Calculated properties

formula  symmetry  theory  result
ordered CsRb2Au3Sb1.5As0.5  Pm  DFT (PBEsol)  E_onset (α = 10 μm⁻¹) 1.689 eV; optical reflectivity at a wavelength of 589 nm 43.38 %; refractive index at a wavelength of 589 nm 3.954; k (589 nm) 1.841; refractive index at a wavelength of 193 nm 1.218; k (193 nm) 1.326
Zr4TaN4  I4/m  DFT (r2SCAN)  calculated VBM–CBM gap 0.00 eV